Cl6LiNa2Rh (space group R3), neutral vacant sodium site (site 1 of 2), 30-atom supercell / r2SCAN+D3(BJ)-ATM / total spin moment m_s of the cell: 1 Bohr magnetons / max. atomic spin moment m_s: 0.360 Bohr magnetons
AgAuIn2Ni (space group P3m1) / r2SCAN+SOC / near-Fermi-level density of states (DOS, window half-width ≈ 0.4 eV): 0.484 states/eV per atom
HgTe (space group P3221), Mn substituting for Hg, 1 in 12 / HSE06 / cell parameter a: 4.619 Å / unit-cell parameter c: 10.40 Å / doped-site bond distance d_avg, averaged over the 2 nearest neighbours: 2.761 Å / relative change in volume per atom: -2.027 %
Cd4MgS2Te3 (11-20) (space group R3m), 4.4 Å thick film / r²SCAN / valence band maximum below the vacuum level: 5.95 eV
CrIr3 (space group Pm-3m), palladium-for-chromium substitution, 1 out of 8 / PBEsol / near-Fermi-level density of states (DOS, window half-width ≈ 0.4 eV): 0.838 states/eV per atom / electron spin polarization in an energy window around E_F: 21.37 % / total spin moment m_s of the cell: 6.54 Bohr magnetons / max. atomic spin moment m_s: 1.678 Bohr magnetons
Au3Pt (110) (space group P4/mmm), 4.1 Å thick film / PBEsol / work function Φ: 5.61 eV
Ru5SnTi4 (110) (space group P4/mmm), 8.7 Å thick film / vdW-DF3-opt1 / calculated VBM–CBM gap: 0.00 eV
Al2Ga4N5P (space group R3) / DSH / calculated width of the largest electronic gap close to E_F: 3.222 eV / calculated gap between the highest occupied and lowest unoccupied levels: 3.222 eV